formula & case & method & highest force resisting the escape of H from the surface [eV/Å] & vertical rise Δz of H at maximum force [angstrom] & emission angle with respect to the normal at the moment the hydrogen escapes the surface [degrees] & parallel kinetic energy E_∥ of H on clearing the surface [eV] & total kinetic energy of the slab atoms at the moment the H comes clear [eV] & displacement of the most displaced slab atom as the hydrogen atom clears the surface [angstrom] \\
\hline
Si(111), with one H on each top Si atom, then modified (added HF: 1.7 per nm²) & recoil ejection of H from the surface, kick along the outward normal to the H atom, which has 1 H-Si bond to the surface and is outermost, 1.15 nm² cell at 0 K, one trajectory after a recoil of 4.474 eV & r2SCAN molecular dynamics & 2.81 & 0.98 & 43 & 0.22 & 0.14 & 0.14 \\